{"formula": "Hf₂Te(100)", "sg": "C2/m", "case": "film thickness 22.6 Å", "xc": "SOGGA", "workfunction [eV]": 4.0}
{"formula": "CaFePN", "sg": "P4/nmm", "case": "cadmium-on-calcium substitution, 1 in every 8 substituted", "xc": "r²SCAN", "substitution energy E_sub [eV]": 3.9}
{"formula": "ScInAlN3", "sg": "C2/c", "xc": "HISS", "computed energy band gap [eV]": 3.7}
{"formula": "AgNO₃ (silver(I) nitrate)", "sg": "P2₁2₁2", "case": "lead-on-silver substitution, 1 in every 8 substituted", "xc": "r²SCAN+SOC", "computed maximum gap around the Fermi energy [eV]": 2.077, "computed energy separation between the highest filled and lowest empty states [eV]": 0.000}
{"formula": "Zn₂Ge₃O₈", "sg": "C2/m", "xc": "HSE06", "min. internuclear distance [Å]": 1.847}
{"formula": "CrNi₅", "sg": "P4/mmm", "xc": "r²SCAN+rVV10", "formation energy [eV/atom]": 0.1}
{"formula": "Ca₂IrInN", "sg": "P4/mmm", "case": "platinum-on-iridium substitution, 1 in every 6 substituted", "xc": "r²SCAN", "a-axis length [Å]": 5.111, "unit-cell edge length c [Å]": 3.819, "average distance from the impurity site to the 2 nearest atoms [Å]": 1.965, "relative change in mean atomic volume [%]": 0.225}
{"formula": "Co4InO8", "sg": "F-43m", "case": "Rh substituting for Co, 1 in 8", "xc": "vdW-DF-C09", "density of electronic states g(E) within roughly 0.4 eV on either side of the Fermi level [states/eV per atom]": 0.816, "spin polarization near the Fermi level [%]": -27.36, "total magnetization of the cell [μB]": 1.94, "highest spin moment of any atom [μB]": 0.256}
{"formula": "Cs4BeP2", "sg": "R-3m", "case": "(11-20) surface, 14.9 Å film", "xc": "HLE17", "conduction band minimum below the vacuum level [eV]": 1.7}
{"formula": "Na2H2Cl3F", "sg": "Pm", "xc": "LDA", "computed energy band gap [eV]": 4.7}
{"formula": "Mg₂HfZrRh₄", "sg": "P4/mmm", "case": "tantalum-on-hafnium substitution, 1 in every 4 substituted", "xc": "HSE06", "density of electronic states g(E) within roughly 0.4 eV on either side of the Fermi level [states/eV per atom]": 0.239}
{"formula": "Nb₂O₅ (niobia)", "sg": "P1̄", "case": "germanium-on-niobium substitution, 1 in every 8 substituted", "expt.": "undoped Nb2O5 (amorphous): band gap = 3.4 eV", "xc": "HSE06", "computed maximum gap around the Fermi energy [eV]": 2.917, "computed energy separation between the highest filled and lowest empty states [eV]": 2.917, "total magnetization of the cell [μB]": 1, "highest spin moment of any atom [μB]": 0.820}